According to HLE17, ordered K$_{0.5}$Na$_{0.5}$CuTe$_{0.5}$Se$_{0.5}$ (C2/m, no. 12) has a calculated band gap of 1.2 eV.